Calculated properties

1. single copper adatom on a pseudomorphic nickel monolayer on copper (111): RPBE (remark: the same calculation in r2SCAN+rVV10 missed its lab check on metal adatoms; the added element's arrangement is assumed) energy of adsorption from the free atom (negative for stable adsorption) -2.546 eV